## Cu2InAlO4 in C2/m, +1% biaxial strain in the (001) plane, other dimensions held
DFT (PBEsol) results
me*: 0.50 mₑ